First-principles data

Calculations on GaZnTiMg [Pmmm, orthorhombic] with GGA-PBEsol yield a bulk modulus of 94 GPa.
Calculations on MgZn3O4 [P-4m2] (on the lattice of CdZn3O4) with BLYP yield a minimum optical phonon frequency ω_min at the Γ point (imaginary modes negative) of 99.82 cm⁻¹.
With GGA-PBEsol, we obtain for BeCs4Sb2 [R-3m, rhombohedral] (on the lattice of Cs4BeAs2) (remark: without LO-TO splitting) a highest-frequency Γ mode without LO–TO splitting of 784 cm⁻¹.
Calculations on NbMgN2 [R-3m, rhombohedral] with HSE yield a density of states within about 0.4 eV of the Fermi energy of 0.264 states/eV per atom.
With mBJ, we obtain for SnPb2S3 [P-3m1, trigonal] (remark: doubtful) an orientationally averaged effective hole mass (harmonic average) of 0.129 mₑ.
With revM11, we obtain for wurtzite BeO [P63mc] (+3.6% uniaxial strain along [1-100], other dimensions held) a calculated minimum direct energy gap of 15.23 eV. Experiment gives unstrained BeO (P63mc) a band gap of 10.5 eV.
With PET-OMAD-S (machine-learned potential), we obtain for SnCd3SeTe3 [R3m] a minimum optical phonon frequency ω_min at the Γ point (imaginary modes negative) of 27.88 cm⁻¹.
With GGA-PBEsol, we obtain for Na3CrMo2O6 [C2/m] (remark: not the ground state) a formation enthalpy of -1.7 eV/atom.
With HSE, we obtain for W2YCsO8 [P-3m1, trigonal] a formation enthalpy of -2.6 eV/atom.
With PET-OMat-S (machine-learned potential), we obtain for YFe2Ga2C [P4/mmm] (-1.5% biaxial strain in the (001) plane) an average volume per atom of 13 Å3/atom.
Calculations on Ir3PtCu4 [P4/mmm] with GGA-PBEsol (remark: without LO-TO splitting) yield a highest-frequency Γ mode without LO–TO splitting of 252 cm⁻¹.
Calculations on Ga5P2Sb3 [Imm2] with GGA-PBEsol yield an average volume per atom of 25 Å3/atom.